Calculated properties

## MoWTaP3 (R3)
PBEsol+DMFT results
highest long-lived on-site d-electron moment in the paramagnetic (PM) phase: 0.062 μB
largest equal-time local magnetic moment of any d shell: 1.731 μB

## Pt9MnZr2 (P4/mmm)
PBEsol+DMFT results
highest long-lived on-site d-electron moment in the paramagnetic (PM) phase: 4.221 μB
largest equal-time local magnetic moment of any d shell: 4.292 μB